1. akimotoite (MgSiO3) (No. 148), -4.5% uniaxial deformation along [1-100], cell otherwise fixed: r²SCAN electron effective mass m* 0.42 mₑ
2. MgAg2GeSe4 (No. 1): MS1 electron effective mass m* 0.10 mₑ
3. CO (No. 62): rev-vdW-DF2 electron effective mass m* 1.51 mₑ
4. ZnLuAlSe4 (No. 82): r²SCAN (remark: doubtful) electron effective mass m* 0.63 mₑ
5. CsRbLi2Br4 (Imm2), +1.2% shear strain between [100] and [010]: r2SCAN+D3(BJ) electron effective mass m* 0.39 mₑ
6. Rb3NbO4 (No. 121), +4.5% (100) biaxial strain: GGA-PBEsol electron effective mass m* 0.58 mₑ
7. Ga2S3 (No. 109), uniaxial [001] strain of -1%: GGA-PBEsol electron effective mass m* 0.28 mₑ
8. Zn2TeSO8 (No. 115): GGA-PBEsol electron effective mass m* 0.48 mₑ
9. Sr3TiGeO7 (No. 107), cell parameters taken from Sr3TiSnO7: r2SCAN+rVV10 electron effective mass m* 0.69 mₑ
10. Pb2Mg2SSe3 (No. 99), +3% biaxial strain parallel to (110), zero out-of-plane strain: SG4 electron effective mass m* 0.53 mₑ
11. ZrW2O8 (No. 164): HSE06+D3 electron effective mass m* 0.77 mₑ
12. α-KrF2, at a pressure of 1 GPa: r2SCAN+D3(BJ) electron effective mass m* 1.04 mₑ
13. Ag2Al2S3Te (C2), +0.8% uniaxial strain along [001]: HSE electron effective mass m* 0.22 mₑ
14. AsGaO2S (No. 99): MS1 electron effective mass m* 0.26 mₑ
15. In2PbS5 (No. 1), cell parameters taken from In2SnS5: r²SCAN electron effective mass m* 0.35 mₑ
16. Ba2ZnB2O6 (No. 166): GGA-PBEsol electron effective mass m* 0.46 mₑ
17. Cd2GeTe4 (No. 121): GLLB-SC (remark: doubtful) electron effective mass m* 0.19 mₑ
18. CuAlO2 (No. 33): GGA-PBEsol electron effective mass m* 0.61 mₑ
19. Sr2ZrPbO6 (No. 146): GGA-PBEsol electron effective mass m* 0.50 mₑ
20. Na2SiN2 (No. 12), cell parameters taken from Na2CN2: MGGAC electron effective mass m* 0.34 mₑ
21. LiCu2TaSeS3 (No. 46): r²SCAN electron effective mass m* 1.05 mₑ
22. TaVO5 (No. 26), +4.5% (001) biaxial strain: GGA-PBEsol electron effective mass m* 1.39 mₑ
23. SnGeO3 (No. 63): GGA-PBEsol electron effective mass m* 0.52 mₑ
24. ordered GaP0.6As0.4 (No. 5), -2% (010) biaxial strain: DFT-LDA (remark: doubtful) electron effective mass m* 0.30 mₑ
25. TlMnF3 (Pm-3m), +2% uniaxial strain along [001]: LDA+U electron effective mass m* 0.45 mₑ
26. SnPt3S8 (No. 12): r2SCAN+D3(BJ) electron effective mass m* 0.50 mₑ
27. Pb2SnS2Te (No. 156): r²SCAN electron effective mass m* 0.15 mₑ
28. Rb2TeBr2Cl2I2 (C2/m), -4.5% uniaxial strain along [010], other dimensions held: HSE (remark: doubtful) electron effective mass m* 0.48 mₑ
29. ScInN2 (P3m1): r2SCAN+rVV10 electron effective mass m* 0.22 mₑ
30. C20H16Br2 (No. 2), +1.5% (001) biaxial strain: r2SCAN+D3(BJ) (remark: doubtful) electron effective mass m* 1.65 mₑ
31. BaBi2O4 (No. 227), cell parameters taken from BaLu2O4: GGA-PBEsol electron effective mass m* 0.40 mₑ
32. CdTe (No. 136), +2.25% shear deformation between [001] and [110]: r²SCAN electron effective mass m* 0.10 mₑ [experiment: unstrained CdTe (F-43m): electron mass = 0.096 m_e (298 K, density-of-states)]